{"formula": "amorphous InGaZnO4 of low density (5.53 g/cm³)", "case": "O atom (bonded to 3 In; to 4 In without the defect; 2.37 Å from the defect) at an O vacancy holding two H (charge +2; as one H on metal and a hydroxyl; the missing O was bonded to 3 In and 1 Ga; nearest metals Ga at 1.9 Å, In at 2.3 Å, In at 2.4 Å, In at 2.6 Å and In at 3.5 Å)", "xc": "HSE06 on r2SCAN geometries", "remark": "such values missed their lab check; a learned potential made the glass; includes a lasting rearrangement of the glass; the sign means little, as η is near 1", "¹⁷O QCC (C_Q) [MHz]": 4.92}
{"formula": "amorphous In-Ga mixed oxide with a molar In-to-Ga ratio of 3:1", "case": "O atom (bonded to 2 In and 1 Ga; 2.40 Å from the defect) at interstitial H (charge -1; as H on metal; nearest metals In at 1.8 Å, In at 2.0 Å, Ga at 2.8 Å, In at 3.0 Å and Ga at 3.1 Å)", "xc": "LAK on r2SCAN geometries", "remark": "such values missed their lab check; a learned potential made the glass; usually not the lowest form at this charge", "¹⁷O QCC (C_Q) [MHz]": -3.37}
{"formula": "amorphous In-Ga-Zn oxide (In:Ga:Zn = 2:1:1)", "case": "O atom (bonded to 3 In at 2.05 to 2.18 Å), defect-free, quenched sample 2", "xc": "LAK on r2SCAN geometries", "remark": "such values missed their lab check; a learned potential made the glass", "¹⁷O QCC (C_Q) [MHz]": 3.11}
{"formula": "a-InGaZnO (In:Ga:Zn = 3:1:2)", "case": "O atom (bonded to 3 In; 2.70 Å from the defect) at an O vacancy holding two H (charge 0; as two H on metals; the missing O was bonded to 2 In and 1 Ga; nearest metals In at 1.8 Å, Ga at 2.1 Å, In at 2.4 Å, Ga at 3.1 Å and Zn at 3.4 Å)", "xc": "HSE06 on r2SCAN geometries", "remark": "such values missed their lab check; a learned potential made the glass; includes a lasting rearrangement of the glass", "¹⁷O QCC (C_Q) [MHz]": 5.57}
{"formula": "a-InGaZnO (In:Ga:Zn = 1:3:2)", "case": "O atom (bonded to 2 Ga and 1 Zn; 3.22 Å from the defect) at an O vacancy (charge +2; the missing O was bonded to 1 In and 2 Ga; nearest metals Ga at 2.3 Å, In at 2.3 Å, Ga at 2.8 Å, Ga at 3.2 Å and Ga at 3.2 Å)", "xc": "LAK on r2SCAN geometries", "remark": "such values missed their lab check; a learned potential made the glass; the sign means little, as η is near 1", "¹⁷O QCC (C_Q) [MHz]": 3.64}
{"formula": "am-Ga2O3", "case": "O atom (bonded to 3 Ga; 3.52 Å from the defect) at an O vacancy (charge +2; the missing O was bonded to 2 Ga; nearest metals Ga at 2.4 Å, Ga at 2.7 Å, Ga at 3.0 Å, Ga at 3.3 Å and Ga at 3.5 Å)", "xc": "HSE06 on r2SCAN geometries", "remark": "such values missed their lab check; a learned potential made the glass", "¹⁷O QCC (C_Q) [MHz]": 5.95}
{"formula": "amorphous In-Zn mixed oxide with a molar In-to-Zn ratio of 1:2", "case": "O atom (bonded to 1 In and 3 Zn; 3.88 Å from the defect) at an O vacancy holding one H (charge +1; as H on metal; the missing O was bonded to 4 In; nearest metals In at 1.9 Å, In at 2.2 Å, In at 2.5 Å, Zn at 2.9 Å and In at 2.9 Å)", "xc": "HSE06 on r2SCAN geometries", "remark": "such values missed their lab check; a learned potential made the glass", "¹⁷O QCC (C_Q) [MHz]": 3.53}
{"formula": "a-InGaZnO (In:Ga:Zn = 1:3:6)", "case": "O atom (bonded to 1 In, 1 Ga and 2 Zn; 3.13 Å from the defect) at an O vacancy (charge +2; the missing O was bonded to 1 In, 1 Ga and 1 Zn; nearest metals Ga at 2.3 Å, Zn at 2.4 Å, In at 2.5 Å, Ga at 2.7 Å and Zn at 3.2 Å)", "xc": "HSE06 on r2SCAN geometries", "remark": "such values missed their lab check; a learned potential made the glass", "¹⁷O QCC (C_Q) [MHz]": -3.69}